DFT results

rhombohedral tungsten disulphide, 4.5 GPa; PBE+D3(BJ); volumetric change: -6.327 %
rhombohedral ordered In0.5Ga0.5Se (R3m); r2SCAN+D3(BJ); heat of formation: -0.65 eV per atom
monoclinic GeZrO4 (P21/m), under uniaxial strain of -1% in the [010] direction; DFT-PBE (remark: doubtful); m_h* (harmonic average over directions): 2.538 mₑ
tetragonal ordered Sc0.25In0.25Al0.5N (I-4); DFT-PBEsol; lowest optical-branch frequency at the BZ center (negative for an imaginary mode): 185.1 1/cm; average electronic part of the relative permittivity: 6.009; directionally averaged long-wavelength refractive index: 2.451; birefringence (n_e − n_o): -0.054
rhombohedral ordered SnS1.25Se0.75 (R3m), (0001)-plane biaxial strain: -1.6%; DFT (LDA); volume per atom: 23.1 Å³/atom
tetragonal ordered NaTa0.5Nb0.5O3 (P4/mmm); WC (remark: doubtful); conduction-band effective mass: 0.40 mₑ
rhombohedral Hf3Ti4N7 (R-3m), 8 GPa; PET-OMAD-S (machine-learned potential); volume per atom: 9.9 Å³/atom
argutite (germanium oxide); DFT-PBEsol (remark: doubtful); total energy with respect to the P41212 structure: -92.71 meV/atom
monoclinic ordered NiSi0.25Ge0.75 (Pm); DFT-PBE; shortest Ge nearest-neighbour distance: 2.348 angstrom; distance from Ge to its farthest first-shell neighbor: 2.840 angstrom
GaAlAs2 (Cm); PBE0@PBE; calculated bandgap: 2.23 eV
rock-salt LaSb (Fm-3m); MS2; mean density of states in a window of roughly ±0.2 eV centred on E_F: 0.127 states/eV per atom
hexagonal ordered InSe0.5S0.5 (P-6m2); PBE+D3(BJ) (remark: doubtful); ρ_calc: 5.066 g/cm^3; lattice constant c: 16.48 angstrom